First-principles data

CTe2 (space group Pbcn), +1.6% equibiaxial strain in (001), other strain components zero by HSE06+D3 → theoretical band gap 1.72 eV
Pb2GeSe4 (space group P21/m) by MS1 → theoretical band gap 0.96 eV [measured: Pb2GeSe4 (α, monoclinic): band gap 1.42 eV]
Pt3AgCu4 (space group Pmm2) by hybrid DFT (HSE06) → theoretical band gap 0.00 eV
RbSnTe2 (space group I4/mcm) by hybrid DFT (HSE06) → theoretical band gap 0.00 eV
TiRhCoCu (space group Pmmm) by DFT (PBEsol) → theoretical band gap 0.00 eV
ZrSn3S7Te (space group P3m1), -1.6% [1-100] uniaxial strain by hybrid DFT (HSE06) → theoretical band gap 0.00 eV
Cs3SO4H (space group P-43m), at the lattice parameters of Cs3SO4F by MN12-SX → theoretical band gap 2.50 eV
Sc3Y2Ga2N7 (space group R3m), under 6 GPa by DFT (PBEsol) → theoretical band gap 0.28 eV
Cs4Cu2PSb (space group Amm2) by evGW@r2SCAN → theoretical band gap 2.06 eV
InB3N2P2 (space group Pmm2), +3% biaxial strain in the (010) plane, other dimensions held by AK13 → theoretical band gap 0.00 eV
Ba4AsTe2Br (space group I4/mmm), on the lattice of Ba4SbTe2Br by hybrid DFT (HSE06) → theoretical band gap 1.54 eV
CsAuS2O8 (space group P-1), at the lattice parameters of RbAuS2O8 by evGW0@PBEsol → theoretical band gap 5.02 eV
marcasite-type FeSe2 (space group Pnnm) by hybrid DFT (HSE06) → theoretical band gap 1.63 eV [measured: band gap 1.0 eV (orthorhombic)]
Al4NAs3 (space group Amm2), under 4 GPa by DFT (LDA) → theoretical band gap 0.00 eV
ordered SnSe1.25S0.75 (space group Pm) by HSE06+D3(BJ) → theoretical band gap 1.27 eV
BaCuO6I (space group P-31c) by DFT (r2SCAN) → theoretical band gap 0.00 eV
Pb2MgZn3S6 (space group Pm), at the lattice parameters of Cd2MgZn3S6 by DFT (r2SCAN) → theoretical band gap 1.54 eV
Ca3Hf2Te7 (space group I4/mmm) by hybrid DFT (HSE06) → theoretical band gap 0.00 eV
CoCu3 (space group Pm-3m) by PBEsol+DMFT → theoretical band gap 0.00 eV
Mo3RhPt2 (space group P3m1) by HISS → theoretical band gap 0.00 eV
Pb3HgZnS5 (space group R3m) by DFT (PBEsol) → theoretical band gap 0.60 eV
Li2CdSiTe4 (space group I-42m) by B3LYP → theoretical band gap 2.44 eV
Ru5Co3 (space group Im-3m) by hybrid DFT (HSE06) → theoretical band gap 0.00 eV
1T-ZrTe2, +1.6% [1-100] uniaxial strain by HSEsol → theoretical band gap 0.00 eV